First-principles data

| crystal | symmetry | method | result |
|---|---|---|---|
| CoRh3Te4Br4 | R3m | r2SCAN+rVV10 | Hill shear modulus 17.56 GPa; VRH-averaged elastic modulus E 44.96 GPa; elastic stiffness constant C11 101.2 GPa; elastic stiffness constant C12 37.49 GPa; elastic stiffness constant C13 13.55 GPa; elastic stiffness constant C33 32.55 GPa |
| Fe2Ni3Al3 | Amm2 | GGA-PBEsol | Hill shear modulus 59.19 GPa; VRH-averaged elastic modulus E 159.8 GPa; highest Γ-point phonon frequency of the simulation cell 384.6 cm-1; ν_VRH 0.349; polycrystalline longitudinal elastic wave velocity v_l 6.197 km s⁻¹; transverse wave speed c_T in a polycrystalline solid 2.981 km s⁻¹ |
| Cu2CdGeSeTe3 | No. 8 | PET-OMat-S (machine-learned potential) | Hill shear modulus 19.04 GPa; VRH-averaged elastic modulus E 50.44 GPa; ν_VRH 0.325; polycrystalline longitudinal elastic wave velocity v_l 3.578 km s⁻¹; transverse wave speed c_T in a polycrystalline solid 1.822 km s⁻¹; elastic Debye temperature θ_D 200.1 K |
| Ru5AuGa6 | No. 71 | PET-OMAD-S (machine-learned potential) | Hill shear modulus 81.77 GPa; VRH-averaged elastic modulus E 215.0 GPa; ν_VRH 0.315; polycrystalline longitudinal elastic wave velocity v_l 5.163 km s⁻¹; transverse wave speed c_T in a polycrystalline solid 2.685 km s⁻¹; elastic Debye temperature θ_D 374.1 K |
| CsRbPdSe2 | No. 44 | PET-OMAD-S (machine-learned potential) | Hill shear modulus 12.65 GPa; VRH-averaged elastic modulus E 32.97 GPa; ν_VRH 0.303; polycrystalline longitudinal elastic wave velocity v_l 2.894 km s⁻¹; transverse wave speed c_T in a polycrystalline solid 1.539 km s⁻¹; elastic Debye temperature θ_D 164.8 K |
| V4NiGa | Cmmm | SevenNet-0 (machine-learned potential) | Hill shear modulus 37.56 GPa; VRH-averaged elastic modulus E 105.7 GPa; ν_VRH 0.407; polycrystalline longitudinal elastic wave velocity v_l 5.909 km s⁻¹; transverse wave speed c_T in a polycrystalline solid 2.338 km s⁻¹; elastic Debye temperature θ_D 332.3 K |
| MgCdRh8Zn4Ge2 | No. 139 | PET-OMat-S (machine-learned potential) | Hill shear modulus 74.71 GPa; VRH-averaged elastic modulus E 193.9 GPa; highest Γ-point phonon frequency of the simulation cell 303.9 cm-1; MgRh4Zn2Ge–CdRh4Zn2Ge mixing energy (P4/mmm endmembers as reference) 2.505 meV atom⁻¹; ν_VRH 0.298; polycrystalline longitudinal elastic wave velocity v_l 5.123 km s⁻¹ |
| La6RhTe2 | P-62m | PET-OMat-S (machine-learned potential) | Hill shear modulus 23.73 GPa; VRH-averaged elastic modulus E 60.39 GPa; elastic stiffness constant C11 73.15 GPa; elastic stiffness constant C12 29.49 GPa; elastic stiffness constant C13 30.64 GPa; elastic stiffness constant C33 70.45 GPa |